Calculated properties

DFT-PBEsol predicts that wurtzite GaN with Lu on 50% of the cation sites (stress-free, one quasi-random Ga24Lu24N48 cell, single domain) (remark: not checked against measurements) has an e33 of 2.39 C m⁻², an e31 of -0.59 C m⁻², an e15 of -0.20 C m⁻² and an e31,f piezoelectric coefficient of a substrate-clamped film of -2.40 C m⁻². DFT-r2SCAN predicts that w-ZnO:Cd with Cd at 41.7% of cation sites (stress-free, one quasi-random Zn28Cd20O48 cell, single domain) (remark: not checked against measurements; the gap is narrow, which makes responses unsure) has an e33 of 1.42 C m⁻², an e31 of -0.64 C m⁻², an e15 of -0.53 C m⁻² and an e31,f piezoelectric coefficient of a substrate-clamped film of -1.53 C m⁻². r2SCAN+rVV10 gives w-Al₀.₈₃Sc₀.₁₇N:Y with Y at 2.08% of cation sites (stress-free, one quasi-random Al39Sc8YN48 cell, single domain) (remark: not checked against measurements) an e33 of 1.95 C m⁻², an e31 of -0.68 C m⁻², an e15 of -0.32 C m⁻² and an e31,f piezoelectric coefficient of a substrate-clamped film of -1.56 C m⁻². r2SCAN+rVV10 predicts that indium-doped HfO₂ in the polar Pca2_1 phase, In on 6.25% of cation sites with compensating V_O on 1.56% of O sites ((001) film at +2% biaxial strain, one quasi-random Hf30In2O63 cell, single domain, axis 1 the long one and 3 along the polarization as counted from fluorite) (remark: not checked against measurements) has an e33 of -1.79 C m⁻², an e31 of -2.63 C m⁻², an e32 of -1.54 C m⁻², an e15 of -0.44 C m⁻² and an e24 of 0.44 C m⁻². r2SCAN+rVV10 predicts that w-ZnO:Sr with Sr at 8.33% of cation sites (stress-free, one quasi-random Zn44Sr4O48 cell, single domain) (remark: not checked against measurements) has an e33 of 1.37 C m⁻², an e31 of -0.65 C m⁻², an e15 of -0.51 C m⁻² and an e31,f piezoelectric coefficient of a substrate-clamped film of -1.44 C m⁻². DFT-PBEsol predicts that polar Pca2₁ Hf₀.₅Zr₀.₅O₂ with cation-site fractions of 6.25% Gd and 6.25% Ta (stress-free, one quasi-random Hf14Zr14Gd2Ta2O64 cell, single domain, axis 1 the long one and 3 along the polarization as counted from fluorite) (remark: not checked against measurements) has an e33 of -1.49 C m⁻², an e31 of -1.64 C m⁻², an e32 of -1.57 C m⁻², an e15 of -0.24 C m⁻² and an e24 of 0.76 C m⁻². DFT-HSE06 gives wurtzite AlN doped with 25% B on the cation sites, with the dopants aligned in continuous columns along the c axis (stress-free, Al36B12N48 cell, single domain) (remark: not checked against measurements) an e33 of 1.35 C m⁻², an e31 of -0.50 C m⁻², an e15 of -0.17 C m⁻² and an e31,f piezoelectric coefficient of a substrate-clamped film of -0.96 C m⁻². DFT (LDA) predicts that barium-doped Hf₀.₅Zr₀.₅O₂ in the polar Pca2_1 phase, Ba on 6.25% of cation sites with compensating V_O on 3.12% of O sites (stress-free, one quasi-random Hf15Zr15Ba2O62 cell, single domain, axis 1 the long one and 3 along the polarization as counted from fluorite) (remark: not checked against measurements) has an e33 of -1.76 C m⁻², an e31 of -1.17 C m⁻², an e32 of -1.91 C m⁻², an e15 of -0.19 C m⁻² and an e24 of 0.55 C m⁻². DFT-r2SCAN gives polar orthorhombic (Pca21) HfO2 with N on 3.12% of the anion sites and F on 3.12% of the anion sites (stress-free, Hf32O60N2F2 cell, single domain, axis 1 the long one and 3 along the polarization as counted from fluorite) (remark: not checked against measurements) an e33 of -1.00 C m⁻², an e31 of -1.75 C m⁻², an e32 of -1.37 C m⁻², an e15 of -0.29 C m⁻² and an e24 of 0.57 C m⁻². DFT-r2SCAN predicts that polar Pca2₁ ZrO₂ with cation-site fractions of 3.12% Ca and 3.12% Mo (stress-free, one quasi-random Zr30CaMoO64 cell, single domain, axis 1 the long one and 3 along the polarization as counted from fluorite) (remark: not checked against measurements) has an e33 of -1.98 C m⁻², an e31 of -3.17 C m⁻², an e32 of -2.43 C m⁻², an e15 of -0.44 C m⁻² and an e24 of 0.74 C m⁻². DFT-PBEsol predicts that wz-AlN:In,Y with 12.5% In and 12.5% Y as percentages of all cation sites (stress-free, one quasi-random Al36In6Y6N48 cell, single domain) (remark: not checked against measurements) has an e33 of 1.74 C m⁻², an e31 of -0.71 C m⁻², an e15 of -0.41 C m⁻² and an e31,f piezoelectric coefficient of a substrate-clamped film of -1.44 C m⁻². DFT-r2SCAN gives wurtzite-phase AlN in which 4.17% of the anions are replaced by carbon and 4.17% by oxygen (stress-free, Al48C2N44O2 cell, single domain) (remark: not checked against measurements) an e33 of 1.54 C m⁻², an e31 of -0.58 C m⁻², an e15 of -0.29 C m⁻² and an e31,f piezoelectric coefficient of a substrate-clamped film of -1.02 C m⁻². DFT-HSE06 predicts that gallium-doped wurtzite Zn₀.₆₇Mg₀.₃₃O (12.5% of the cation sites) with 6.25% compensating cation vacancies (stress-free, one quasi-random Zn23Mg16Ga6O48 cell, single domain) (remark: not checked against measurements) has an e33 of 1.52 C m⁻², an e31 of -0.57 C m⁻², an e15 of -0.37 C m⁻² and an e31,f piezoelectric coefficient of a substrate-clamped film of -1.47 C m⁻². DFT-r2SCAN predicts that polar orthorhombic (Pca21) Hf0.5Zr0.5O2 with Mg on 3.12% of the cation sites and compensating vacancies on 1.56% of the O sites ((111) film at +3% biaxial strain, one quasi-random Zr16Hf15MgO63 cell, single domain, axis 1 the long one and 3 along the polarization as counted from fluorite) (remark: not checked against measurements) has an e33 of -1.75 C m⁻², an e31 of -4.08 C m⁻², an e32 of -2.41 C m⁻², an e15 of -0.54 C m⁻² and an e24 of 0.72 C m⁻². DFT-PBEsol predicts that w-AlN:Er with Er at 33.3% of cation sites (stress-free, one quasi-random Al32Er16N48 cell, single domain) (remark: not checked against measurements) has an e33 of 2.19 C m⁻², an e31 of -0.77 C m⁻², an e15 of -0.37 C m⁻² and an e31,f piezoelectric coefficient of a substrate-clamped film of -2.03 C m⁻². DFT-r2SCAN predicts that w-AlN with mutually compensating cation and nitrogen vacancies (4.17% and 4.17% of the respective sublattices) (stress-free, Al46N46 cell, single domain) has an e33 of 1.46 C m⁻², an e31 of -0.54 C m⁻², an e15 of -0.23 C m⁻² and an e31,f piezoelectric coefficient of a substrate-clamped film of -0.99 C m⁻². r2SCAN+rVV10 gives ZrO₂ (polar orthorhombic, Pca2_1) co-doped with Y on 6.25% and Ga on 6.25% of cation sites, with charge-compensating vacancies on 3.12% of the O sublattice (stress-free, one quasi-random Zr28Y2Ga2O62 cell, single domain, axis 1 the long one and 3 along the polarization as counted from fluorite) (remark: not checked against measurements; functionals disagree widely) an e33 of -2.16 C m⁻². DFT-PBEsol gives polar Pca2₁ ZrO₂ with cation-site fractions of 3.12% Sc and 3.12% Nb (stress-free, one quasi-random Zr30ScNbO64 cell, single domain, axis 1 the long one and 3 along the polarization as counted from fluorite) (remark: not checked against measurements) an e33 of -1.56 C m⁻², an e31 of -1.70 C m⁻², an e32 of -1.84 C m⁻², an e15 of -0.29 C m⁻² and an e24 of 0.79 C m⁻². r2SCAN+rVV10 gives hafnium-doped wurtzite AlN (18.8% of the cation sites) with 6.25% compensating cation vacancies (stress-free, one quasi-random Al36Hf9N48 cell, single domain) (remark: not checked against measurements) an e33 of 2.90 C m⁻², an e31 of -0.49 C m⁻², an e15 of -0.30 C m⁻² and an e31,f piezoelectric coefficient of a substrate-clamped film of -1.89 C m⁻². r2SCAN+rVV10 predicts that o-HfO₂ (Pca2₁, polar) ((001) film at +1% biaxial strain, single domain, axis 1 the long one and 3 along the polarization as counted from fluorite) (remark: not checked against measurements) has an e33 of -1.69 C m⁻², an e31 of -2.08 C m⁻², an e32 of -1.54 C m⁻², an e15 of -0.37 C m⁻² and an e24 of 0.56 C m⁻². DFT (LDA) predicts that lanthanum-doped Hf₀.₅Zr₀.₅O₂ in the polar Pca2_1 phase, La on 6.25% of cation sites with compensating V_O on 1.56% of O sites ((001) film at -1% biaxial strain, one quasi-random Hf15Zr15La2O63 cell, single domain, axis 1 the long one and 3 along the polarization as counted from fluorite) (remark: not checked against measurements) has an e33 of -1.45 C m⁻², an e31 of -0.87 C m⁻², an e32 of -1.60 C m⁻², an e15 of -0.08 C m⁻² and an e24 of 0.77 C m⁻². DFT-PBEsol gives ZrO₂:Ce (Pca2₁, Ce on 6.25% of cation sites) ((001) film at +1% biaxial strain, one quasi-random Zr30Ce2O64 cell, single domain, axis 1 the long one and 3 along the polarization as counted from fluorite) (remark: not checked against measurements) an e33 of -1.96 C m⁻², an e31 of -2.07 C m⁻², an e32 of -1.91 C m⁻², an e15 of -0.35 C m⁻² and an e24 of 0.70 C m⁻². DFT (LDA) predicts that wurtzite Al₀.₆₇Sc₀.₃₃N with 2.08% Hf on the cation sublattice and 2.08% C on the anion sublattice (stress-free, one quasi-random Al31Sc16HfCN47 cell, single domain) (remark: not checked against measurements) has an e33 of 3.15 C m⁻², an e31 of -0.84 C m⁻², an e15 of -0.22 C m⁻² and an e31,f piezoelectric coefficient of a substrate-clamped film of -3.38 C m⁻². r2SCAN+rVV10 predicts that zirconium-doped wurtzite AlN (6.25% of the cation sites) with 2.08% compensating cation vacancies ((0001) film at -3% biaxial strain, one quasi-random Al44Zr3N48 cell, single domain) (remark: not checked against measurements) has an e33 of 1.91 C m⁻², an e31 of -0.91 C m⁻², an e15 of -0.53 C m⁻² and an e31,f piezoelectric coefficient of a substrate-clamped film of -1.56 C m⁻².